Computed values

PBE0 gives a vacancy–Si defect pair (Va(Zn)–Si(Zn)) in wurtzite zinc monoxide (P63mc) a (+/2+) level relative to the valence band maximum of 0.39 eV and a (0/+) level relative to the valence band maximum of 0.89 eV.
r²SCAN predicts that a (111) slab of Ti4ZnGa3 (Fmmm) (top layer Zn, then Ti and, on the other side, top layer Ti, then Ga, Ti, Ga, Ti and Ga) has an average surface energy of the two slab faces of 2.02 J m⁻² and a mean direction-averaged surface stress (tensile positive) of 1.8 N/m.
r2SCAN+rVV10 predicts that a (001) slab of Ca3AlSb3 (Pnma) (top layer Ca, then CaSb) has a surface formation energy of 0.7 J m⁻².
HSE06 gives S on the P site (S(P)) in CoSb2-type rhodium diphosphide (4e site (0.34, 0.62, 0.13)) (remark: further charges may be stable) a (0/+) level relative to the valence band maximum of 0.78 eV and a (0/+) level's depth below the conduction band minimum of 0.04 eV.